Simulation summary

HSE06 on r2SCAN geometries run on low-density non-crystalline InGaZnO4 (mass density 5.24 g/cm³), O atom (bonded to 2 In and 1 Ga at 1.85 to 2.08 Å), quenched, defect-free, sample ID 6 (remark: such values missed their lab check; a learned potential made the glass) finished: ¹⁷O NMR quadrupolar coupling parameter C_Q = 4.72 MHz
HSE06 on r2SCAN geometries run on amorphous In-Ga-Zn oxide (In:Ga:Zn = 4:1:1), O atom (bonded to 2 In and 2 Ga; 2.59 Å from the defect) at an O vacancy holding one H (charge +1; as H on metal; the missing O was bonded to 3 In and 1 Ga; nearest metals In at 2.2 Å, In at 2.3 Å, Zn at 2.8 Å, In at 2.8 Å and Ga at 3.3 Å) (remark: such values missed their lab check; a learned potential made the glass) finished: ¹⁷O NMR quadrupolar coupling parameter C_Q = -2.59 MHz